Computed values

crystal	symmetry	case	method	remark	result
YSc2Sb3	I4/mmm, No. 139	-	LDA	-	electronic density of states near the Fermi level (within about 0.2 eV) 0.175 states/eV per atom
TiRhCoSn	F-43m	(110) surface, 4.4 Å film	GAM	not the ground state	electronic density of states near the Fermi level (within about 0.2 eV) 0.954 states/eV per atom; max. atomic spin moment m_s 0.146 Bohr magnetons